Calculated properties

At the r²SCAN+rVV10 + transition-state theory with a kT/h prefactor level, an undercoordinated C atom substituting for Si in the topmost layer and bonded only to three C near the boundary between SiO2 and the polar faces of 4H-SiC (model 4) (0.9 Å into the 4H-SiC from interface 1, the Si face, (0001), of 4H-SiC against SiO2, total charge 0, reaction: C• + HCl → C-Cl + H) (remark: one path at one site in one model; not checked against measurements) shows an order of magnitude, log10(k/s⁻¹), of the forward rate with zero-point vibrational energy correction at 125 °C of -1.8 and an order of magnitude, log10(k/s⁻¹), of the forward rate with zero-point vibrational energy correction at 400 °C of 4.5.
According to HISS + transition-state theory with a kT/h prefactor, a Ge dangling bond backed by two Si and one Ge near the interface of SiO2 on relaxed Si0.5Ge0.5(001) (0.5 Å into the Si0.5Ge0.5 from interface 2, total charge 0, reaction: Ge• + H2 → Ge-H + H) (remark: one path at one site in one model; the released atom ends up bonded, not free; the reactants have a lower arrangement; the same calculation in HSE06 missed its lab check) has an order of magnitude, log10(k/s⁻¹), of the forward rate with zero-point vibrational energy correction at 125 °C of 8.4 and an order of magnitude, log10(k/s⁻¹), of the forward rate with zero-point vibrational energy correction at 400 °C of 10.5.
According to HSE06 + transition-state theory with a kT/h prefactor, a Si dangling bond (backed by three O) near the interface of SiO2 on Si(001) (model 3) (3.6 Å into the amorphous SiO2 from interface 2, total charge 0, reaction: Si-H + HF → Si-F + H2) (remark: one path at one site in one model; more than one step, with one saddle converged; not checked against measurements) has an order of magnitude, log10(k/s⁻¹), of the forward rate with zero-point vibrational energy correction at 125 °C of -7.3, an order of magnitude, log10(k/s⁻¹), of the forward rate with zero-point vibrational energy correction at 400 °C of 1.2, a log10 of the ZPE-corrected reverse rate constant in s⁻¹ at 125 °C of -20.3 and a log10 of the ZPE-corrected reverse rate constant in s⁻¹ at 400 °C of -6.5.
At the HSE06 + transition-state theory with a kT/h prefactor level, a Si dangling bond (backed by two Si and one O) near the interface of HfO2/SiO2 on Si(001) (0.5 Å into the Si from interface 4, the lower (001) face of Si against SiO2, total charge 0, reaction: Si-H + H2O → Si-OH + H2) (remark: one path at one site in one model; the molecule starts bonded to another atom; not checked against measurements) shows an order of magnitude, log10(k/s⁻¹), of the forward rate with zero-point vibrational energy correction at 125 °C of -15.7 and an order of magnitude, log10(k/s⁻¹), of the forward rate with zero-point vibrational energy correction at 400 °C of -3.8.
According to r²SCAN + transition-state theory with a kT/h prefactor, the •Ge≡Ge3 defect near the GeO2/Ge(001) interface (1.5 Å into the Ge from interface 2, total charge 0, reaction: Ge-H → bare Ge + H on a nearby anion) (remark: one path at one site in one model; not checked against measurements) has an order of magnitude, log10(k/s⁻¹), of the forward rate with zero-point vibrational energy correction at 125 °C of 5.8 and an order of magnitude, log10(k/s⁻¹), of the forward rate with zero-point vibrational energy correction at 400 °C of 8.9.
At the HSE06 + transition-state theory with a kT/h prefactor level, regular O atom near the a-HfO2/a-In3GaZn2O8 interface (5.5 Å into the amorphous HfO2 from interface 1, total charge +1, reaction: O-H → H on another O, sought towards the channel's middle) (remark: one path at one site in one model; not checked against measurements) shows an order of magnitude, log10(k/s⁻¹), of the forward rate with zero-point vibrational energy correction at 125 °C of 10.8 and an order of magnitude, log10(k/s⁻¹), of the forward rate with zero-point vibrational energy correction at 400 °C of 11.9.
According to r²SCAN + transition-state theory with a kT/h prefactor, a •N=Si2 center near the Si3N4 interface with polar Al0.25Ga0.75N surfaces (1.8 Å into the amorphous Si3N4 from interface 2, the N face, (000-1), of Al0.25Ga0.75N against Si3N4, total charge 0, reaction: among the atoms of N• + H2, a step that breaks N-H and N-H and forms N-Si, N-H and Si-H) (remark: one path at one site in one model; a more direct path may be much lower; not checked against measurements) has an order of magnitude, log10(k/s⁻¹), of the forward rate with zero-point vibrational energy correction at 125 °C of -12.1 and an order of magnitude, log10(k/s⁻¹), of the forward rate with zero-point vibrational energy correction at 400 °C of -1.7.
According to LC-ωPBE + transition-state theory with a kT/h prefactor, an As dangling-bond defect (two Ga back bonds) in the near-interface region of the Al2O3/GaAs(001) stack with As-terminated GaAs (0.7 Å into the GaAs from interface 1, the upper As-terminated (001) face of GaAs against Al2O3, total charge 0, reaction: among the atoms of As• + H2O, a step that breaks O-H and forms As-H and Al-O) (remark: one path at one site in one model; a more direct path may be much lower; the reactants have a lower arrangement; not checked against measurements) has an order of magnitude, log10(k/s⁻¹), of the forward rate with zero-point vibrational energy correction at 125 °C of 10.6 and an order of magnitude, log10(k/s⁻¹), of the forward rate with zero-point vibrational energy correction at 400 °C of 11.8.